With r²SCAN, we obtain for tetragonal LaVO4 (I41/amd) a crystallographic density D_x of 4.62 g/cc, an energy relative to competing phases of -172 meV/atom and a cohesive energy of the solid of 6.61 eV/atom.

With r2SCAN+U, we obtain for NiO₆Sr₂W (I4/m) a crystallographic density D_x of 6.94 g/cc and an energy relative to competing phases of -33 meV/atom. Experiment gives NiO6Sr2W (tetragonal double perovskite, I4/m) a density of 6.97 g/cm³ (powder, nanostructure, 292 K, X-ray density, nanocrystalline, 49 nm crystallites, XRD Rietveld refinement).

Calculations on N₄W₃Zr (Pm3̄m) with r²SCAN yield a crystallographic density D_x of 13.69 g/cc, an energy relative to competing phases of 572 meV/atom and an electronic density of states at the Fermi level N(E_F) of 0.57 per eV per atom.

Calculations on Ba3V4O13 (C2/c) with GGA-PBEsol yield a crystallographic density D_x of 4.12 g/cc and an energy relative to competing phases of 0 meV/atom.

Calculations on As₃O₇Ru (C222₁) with r²SCAN yield a crystallographic density D_x of 5.08 g/cc, an energy relative to competing phases of 192 meV/atom, a cohesive energy of the solid of 4.21 eV/atom and an electronic density of states at the Fermi level N(E_F) of 0.11 per eV per atom.

Calculations on Fe6CoSi (P4/mmm) with revTPSS yield a crystallographic density D_x of 8.08 g/cc and an electronic density of states at the Fermi level N(E_F) of 0.72 per eV per atom.

Calculations on Ag₆F₁₂P (R3̄) with r²SCAN yield a crystallographic density D_x of 5.17 g/cc, an energy relative to competing phases of 36 meV/atom, a cohesive energy of the solid of 3.32 eV/atom and an electronic density of states at the Fermi level N(E_F) of 0.37 per eV per atom.

With r²SCAN, we obtain for Cu₅Ge₃La₂ (P4mm) a crystallographic density D_x of 7.56 g/cc, an energy relative to competing phases of 58 meV/atom, a cohesive energy of the solid of 4.36 eV/atom and an electronic density of states at the Fermi level N(E_F) of 0.39 per eV per atom.

With r²SCAN, we obtain for C₄Na₂O₈Sn (C2/c) a crystallographic density D_x of 3.00 g/cc, an energy relative to competing phases of 88 meV/atom and a cohesive energy of the solid of 5.36 eV/atom.

With r²SCAN, we obtain for Co₂GeZn (Fm3̄m) a crystallographic density D_x of 9.22 g/cc, an energy relative to competing phases of 50 meV/atom, a cohesive energy of the solid of 3.73 eV/atom and an electronic density of states at the Fermi level N(E_F) of 0.34 per eV per atom.

Calculations on Er2CuS (Cmcm) with r²SCAN yield a crystallographic density D_x of 8.69 g/cc, an energy relative to competing phases of -16 meV/atom and an electronic density of states at the Fermi level N(E_F) of 0.45 per eV per atom.

Calculations on Co₇Ni₂ (P3̄1m) with r²SCAN yield a crystallographic density D_x of 9.15 g/cc, an energy relative to competing phases of 32 meV/atom, a cohesive energy of the solid of 4.70 eV/atom and an electronic density of states at the Fermi level N(E_F) of 0.89 per eV per atom.